Sn on Ga's site near the interface of amorphous SiO2 on amorphous InGaZnO4 (model 2), 3.9 Å into the amorphous InGaZnO4 from interface 1, at a site bonded to 4 O by TASK (remark: one site in one model; shallow levels aren't counted) → stable charge state q for any EF in the a-InGaZnO4 gap 1 e
near-interface C_O plus F in an a-HfO2/a-InGaZnO4 stack, distance from interface 1 into the amorphous InGaZnO4: 6.1 Å by r²SCAN (remark: one site in one model; shallow levels aren't counted; includes a wider rearrangement of the stack) → stable charge state q for any EF in the a-InGaZnO4 gap 5 e